First-principles data

| compound | symmetry | system | theory | remark | result |
|---|---|---|---|---|---|
| orthorhombic GeTe (germanium(II) telluride) | Ibam | 2D sheet, 1 layer | rev-vdW-DF2 | - | enthalpy of formation 0.12 eV/atom |
| monoclinic YInGe<sub>2</sub>O<sub>7</sub> | C2 | - | DFT (PBE) | - | m<sub>h</sub>* (harmonic average over directions) 1.488 m_e |
| monoclinic Pd<sub>2</sub>Au<sub>3</sub>(100) surface | C2/m | 12.1 Å film | rev-vdW-DF2 | doubtful: it includes the strain energy of another functional's geometry | specific surface energy 1.62 J/m^2 |
| trigonal ordered Mg<sub>0.5</sub>Cd<sub>0.5</sub>Te(11-20) surface | P3m1 | 6.9 Å film | WC | - | EA 3.14 eV |
| YInN2 | P4/mmm | (110) surface, 9.5 Å film | RPBE | - | electron work function 3.46 eV |
| Au3In2Ga4 | P-3m1 | (0001) surface, 10.8 Å film | DFT (PBEsol) | - | specific surface energy 0.67 J/m^2 |
| NbO2 | - | sheet, under +1% of biaxial strain in its plane | DFT (PBE) | - | electron work function 7.01 eV |
| monoclinic PtNiGeSi(010) surface | P2<sub>1</sub>/m | 3.6 Å film | PET-OMat-S (machine-learned potential) | - | specific surface energy 0.95 J/m^2 |